{"formula": "Zn2Ti3O8", "sg": "C2/m", "xc": "r2SCANh", "net magnetization [μB per atom]": 0.0}
{"formula": "BiSnSe3", "sg": "R3m", "xc": "r2SCAN+rVV10", "net magnetization [μB per atom]": 0.0}
{"formula": "MgGe4Te2", "sg": "R-3m", "xc": "HSE06+D3", "net magnetization [μB per atom]": 0.0}
{"formula": "Ba3Al2HfO8", "sg": "P-3m1", "xc": "r²SCAN", "net magnetization [μB per atom]": 0.0}
{"formula": "Sn(PF6)2", "sg": "Fd-3m", "xc": "HSE06+D3", "net magnetization [μB per atom]": 0.0}
{"formula": "Fe7Ga3As", "sg": "P63/mmc", "xc": "r²SCAN", "net magnetization [μB per atom]": 1.6}
{"formula": "FeOF", "sg": "Pmn21", "xc": "r²SCAN", "net magnetization [μB per atom]": 0.0}
{"formula": "CdZn2InO4", "sg": "I-42m", "xc": "r²SCAN", "net magnetization [μB per atom]": 0.0}
{"formula": "MgSi10N14", "sg": "P21/m", "xc": "r²SCAN", "net magnetization [μB per atom]": 0.0}
{"formula": "Sm2Al3O6N", "sg": "P-421m", "xc": "r²SCAN", "remark": "4f moments left out", "net magnetization [μB per atom]": 0.0}
{"formula": "Al2TeSe4", "sg": "I4/m", "xc": "r2SCAN+rVV10", "net magnetization [μB per atom]": 0.0}
{"formula": "Mg3Nb6O11", "sg": "P-3m1", "xc": "r²SCAN", "net magnetization [μB per atom]": 0.0}
{"formula": "Ag4Mn3O8", "sg": "P4132", "xc": "r²SCAN", "net magnetization [μB per atom]": 0.6}
{"formula": "LaNb7O19", "sg": "P321", "xc": "r2SCANh", "net magnetization [μB per atom]": 0.0}
{"formula": "Zn3TeSe2", "sg": "Imm2", "xc": "r²SCAN", "net magnetization [μB per atom]": 0.0}
{"formula": "Cs2K4Pd3C6", "sg": "C2/m", "xc": "r²SCAN", "net magnetization [μB per atom]": 0.0}
{"formula": "NaSnN", "sg": "R3m", "xc": "HSE06+D3", "net magnetization [μB per atom]": 0.0}
{"formula": "Mg6Cd2SeS7", "sg": "I4/mmm", "xc": "r²SCAN", "net magnetization [μB per atom]": 0.0}
{"formula": "BiSnTe", "sg": "P-3m1", "xc": "r2SCAN+rVV10", "net magnetization [μB per atom]": 0.0}
{"formula": "ScIn(OCN)2(OH)4", "sg": "P1", "xc": "HSE", "net magnetization [μB per atom]": 0.0}
{"formula": "Y3Zr9Pt9Au3Sb14As2", "sg": "R3", "xc": "r²SCAN", "net magnetization [μB per atom]": 0.0}
{"formula": "Cd3SiAs3", "sg": "P2/c", "xc": "r2SCAN+rVV10", "net magnetization [μB per atom]": 0.0}
{"formula": "ErHPo", "sg": "P-6m2", "xc": "r²SCAN", "remark": "4f moments left out", "net magnetization [μB per atom]": 0.0}
{"formula": "Ti3C2Se", "sg": "P-3m1", "xc": "r²SCAN", "net magnetization [μB per atom]": 0.0}
{"formula": "CaMg3Ge4As8", "sg": "P-4", "xc": "r2SCAN+rVV10", "net magnetization [μB per atom]": 0.0}
{"formula": "Tc7Ni", "sg": "P-3m1", "xc": "r²SCAN", "net magnetization [μB per atom]": 0.0}
{"formula": "Na2AgCu3O6", "sg": "P-1", "xc": "r2SCAN+U", "net magnetization [μB per atom]": 0.0}
{"formula": "Tl2Mg2(SO4)3", "sg": "P213", "xc": "HSE", "net magnetization [μB per atom]": 0.0}
{"formula": "ordered YTe0.25Se0.75", "sg": "I4/mmm", "xc": "r2SCAN+rVV10", "net magnetization [μB per atom]": 0.0}
{"formula": "SrCu9Au4", "sg": "P-31m", "xc": "r²SCAN", "net magnetization [μB per atom]": 0.0}
{"formula": "α-PtO2", "sg": "P-3m1", "xc": "rev-vdW-DF2", "net magnetization [μB per atom]": 0.0}
{"formula": "YScBe2B2", "sg": "P-3m1", "xc": "r²SCAN", "net magnetization [μB per atom]": 0.0}